DFT results

| compound | space group | case | functional | result |
|---|---|---|---|---|
| Ga<sub>4</sub>AlN<sub>5</sub> | No. 82 | (100) facet, 14.1 Å film | DFT-PBEsol | surface energy 3.50 J/m² |
| Li<sub>3</sub>NbS<sub>4</sub> | No. 215 | Cl<sub>S</sub>, 1 in 16 | revPBE | net spin moment of the cell 1 μB; largest spin moment on one atom 0.659 μB |